DFT results

Compound  Space group  System  Method  Remark  Result
LaRhNiP2  Cmme  -  TM  -  density of electronic states g(E) within roughly 0.4 eV on either side of the Fermi level 0.499 states/eV per atom
UPS  P4/nmm, #129  bromine replacing sulfur, 25% Br  DFT (LDA)  -  density of electronic states g(E) within roughly 0.4 eV on either side of the Fermi level 1.975 states/eV per atom; spin polarization near E_F 59.07 %; net μ_spin per cell 8.373 Bohr magnetons; maximum atom-resolved spin moment 1.975 Bohr magnetons
NbWS2Te2  -  P substituting for S (next to 2 Nb and 1 W) in a sheet, 1 in 12  DFT-r2SCAN  doubtful: the cells may differ in a second way, such as a distortion that only some of them made, so their differences needn't come from the stated change  density of electronic states g(E) within roughly 0.4 eV on either side of the Fermi level 0.453 states/eV per atom
Sr2Au3Ga4Sb  C222  -  MS0  -  density of electronic states g(E) within roughly 0.4 eV on either side of the Fermi level 0.360 states/eV per atom
SnPd4Ca2Si3  P-4m2, #115  -  BLYP  -  density of electronic states g(E) within roughly 0.4 eV on either side of the Fermi level 0.471 states/eV per atom
Y3MgN  Pm-3m, #221  neutral vacancy on the magnesium sublattice, 40-atom cell  HSE03  -  density of electronic states g(E) within roughly 0.4 eV on either side of the Fermi level 0.678 states/eV per atom
NbTi4CN4  I4/mmm, #139  neutral vacancy on the nitrogen sublattice (next to 6 Ti), 50-atom cell  HSEsol  -  density of electronic states g(E) within roughly 0.4 eV on either side of the Fermi level 0.328 states/eV per atom
CaNiCuSi2  I-4m2  neutral Ca vacancy, 25-atom cell  DFT-r2SCAN  -  density of electronic states g(E) within roughly 0.4 eV on either side of the Fermi level 0.484 states/eV per atom
Sn4Pt4Ba3  I-43m, #217  -  HISS  -  density of electronic states g(E) within roughly 0.4 eV on either side of the Fermi level 0.512 states/eV per atom; G_VRH 9.93 GPa; Young's modulus E in the Hill approximation 28.56 GPa; elastic stiffness constant C11 121.2 GPa; elastic stiffness constant C12 53.92 GPa; elastic stiffness constant C44 2.95 GPa
Mo10Si5P  C2, #5  neutral silicon on the molybdenum site (6-fold site), 32-atom cell  DFT (LDA)  -  density of electronic states g(E) within roughly 0.4 eV on either side of the Fermi level 0.722 states/eV per atom
InSc  P4/mmm, #123  zirconium replacing scandium, 1 in 16  r²SCAN+rVV10  -  density of electronic states g(E) within roughly 0.4 eV on either side of the Fermi level 0.791 states/eV per atom
PdTi2N  R-3m, #166  -  rev-vdW-DF2  doubtful: the average over energy may be far from the value at the Fermi level itself, and can even change the other way  density of electronic states g(E) within roughly 0.4 eV on either side of the Fermi level 0.677 states/eV per atom
WMoSi3C5  R3m  -  DFT-r2SCAN  doubtful: the average over energy may be far from the value at the Fermi level itself, and can even change the other way  density of electronic states g(E) within roughly 0.4 eV on either side of the Fermi level 0.348 states/eV per atom
ZnAg2FeO4  P2/m, #10  neutral vacancy on the silver sublattice (site 1 of 2), 32-atom cell  DFT-r2SCAN  -  density of electronic states g(E) within roughly 0.4 eV on either side of the Fermi level 0.214 states/eV per atom; spin polarization near E_F 47.98 %; net μ_spin per cell 15 Bohr magnetons; maximum atom-resolved spin moment 3.163 Bohr magnetons
TiHf4S4Se6  P3m1, #156  neutral vacancy on the hafnium sublattice (site 3 of 4), 45-atom cell  rVV10  -  density of electronic states g(E) within roughly 0.4 eV on either side of the Fermi level 0.149 states/eV per atom
Si4CGe3  P-4m2, #115  neutral vacancy on the germanium sublattice (site 1 of 2), 64-atom cell  DFT-r2SCAN  -  density of electronic states g(E) within roughly 0.4 eV on either side of the Fermi level 0.070 states/eV per atom
Ti8CO4  P-4m2  -  OFR2  -  density of electronic states g(E) within roughly 0.4 eV on either side of the Fermi level 0.655 states/eV per atom
InNi5Te  P4/mmm, #123  iodine replacing tellurium, 1 in 4  r²SCAN+SOC  -  density of electronic states g(E) within roughly 0.4 eV on either side of the Fermi level 0.670 states/eV per atom
Sc10Ge3Te3  P-62m  neutral Sc-on-Te antisite, 32-atom cell  DFT-r2SCAN  -  density of electronic states g(E) within roughly 0.4 eV on either side of the Fermi level 0.835 states/eV per atom
CuAsSe  Pnma, #62  neutral vacancy on the copper sublattice, 24-atom cell  DFT-HSE06  -  density of electronic states g(E) within roughly 0.4 eV on either side of the Fermi level 0.173 states/eV per atom
ScY3Mg2  P4/mmm, #123  neutral yttrium on the scandium site, 54-atom cell  HSEsol  -  density of electronic states g(E) within roughly 0.4 eV on either side of the Fermi level 0.994 states/eV per atom
In4Ir2Y3  P-6, #174  neutral interstitial hydrogen, 27-atom cell  GAM  -  density of electronic states g(E) within roughly 0.4 eV on either side of the Fermi level 0.580 states/eV per atom
W4Cr5  I4/mmm  neutral W vacancy, 27-atom cell  DFT-r2SCAN  -  density of electronic states g(E) within roughly 0.4 eV on either side of the Fermi level 0.694 states/eV per atom
NbTiCAs  P-3m1, #164  -  HISS  -  density of electronic states g(E) within roughly 0.4 eV on either side of the Fermi level 0.200 states/eV per atom
CeC3O6H3  R3m  neutral Li interstitial, 26-atom cell  DFT-PBEsol  -  density of electronic states g(E) within roughly 0.4 eV on either side of the Fermi level 0.580 states/eV per atom; spin polarization near E_F 77.56 %; net μ_spin per cell 2.864 Bohr magnetons; maximum atom-resolved spin moment 1.044 Bohr magnetons
Al5RhZr  P4/mmm, #123  -  DFT (LDA)  -  density of electronic states g(E) within roughly 0.4 eV on either side of the Fermi level 0.326 states/eV per atom
Cr5Rh  P4/mmm  Co substituting for Cr (13-fold site), 1 in 20  DFT-PBEsol  doubtful  density of electronic states g(E) within roughly 0.4 eV on either side of the Fermi level 1.068 states/eV per atom; spin polarization near E_F 12.16 %; net μ_spin per cell 2.478 Bohr magnetons; maximum atom-resolved spin moment 1.057 Bohr magnetons
tungsten diarsenide  C2/m, #12  bromine replacing arsenic (6-fold site), 4.17% Br  r²SCAN+SOC  -  density of electronic states g(E) within roughly 0.4 eV on either side of the Fermi level 0.424 states/eV per atom
TaPt2Ni  Pmmn  -  r²SCAN+SOC  -  density of electronic states g(E) within roughly 0.4 eV on either side of the Fermi level 0.537 states/eV per atom
monteponite (cadmium oxide)  -  -  optB86b-vdW  -  density of electronic states g(E) within roughly 0.4 eV on either side of the Fermi level 0.279 states/eV per atom
Ni5Pd  P-62m, #189  cobalt replacing nickel (next to 9 Ni and 3 Pd), 1 in 30  DFT-PBEsol  -  density of electronic states g(E) within roughly 0.4 eV on either side of the Fermi level 1.564 states/eV per atom; spin polarization near E_F -72.12 %; net μ_spin per cell 23.75 Bohr magnetons; maximum atom-resolved spin moment 1.907 Bohr magnetons
VHf2S4Te2  -  nitrogen replacing sulfur (next to 1 Hf and 2 V) in a sheet, 1 in 12  DFT-PBEsol  -  density of electronic states g(E) within roughly 0.4 eV on either side of the Fermi level 0.394 states/eV per atom; spin polarization near E_F 52.63 %; net μ_spin per cell 3.452 Bohr magnetons; maximum atom-resolved spin moment 1.272 Bohr magnetons